{"compound": "bixbyite In2O3", "system": "O-site Se, net spin 0 μB at charge +2 and 1 μB at charge +1", "method": "HISS", "remark": "one charge is never the lowest (negative U); this method missed its lab check", "(2+/+) charge transition level above the VBM [eV]": 2.59, "(2+/+) charge transition level below the CBM [eV]": 0.95}
{"compound": "ordered Hf0.5Zr0.5O2", "space_group": "No. 7", "system": "O-site S, on the O site with 1 Hf + 2 Zr neighbours at a mean 2.11 Å, net spin 0 μB at charge 0 and 1 μB at charge -1, in a metastable form at charge 0", "method": "DD-r2SCAN", "(0/−) charge transition level above the VBM [eV]": 5.71, "(0/−) charge transition level below the CBM [eV]": 0.62}
{"compound": "monoclinic HfO2", "system": "Hf-site Rh", "method": "HSE06 hybrid DFT", "remark": "less sure for a partly filled d or f shell; a charge may not be stable; an unsure finite-size correction; the host's gap may be too narrow", "(3−/5−) charge transition level above the VBM [eV]": 5.57, "(3−/5−) charge transition level below the CBM [eV]": 0.16}
{"compound": "tetragonal perovskite PbTiO3", "system": "Pb-site K", "method": "HSE06 + a hydrogenic model with r2SCAN's band mass", "remark": "the host's gap is unsure; not checked against measurements", "(0/−) charge transition level above the VBM [eV]": 0.00, "(0/−) charge transition level below the CBM [eV]": 3.12}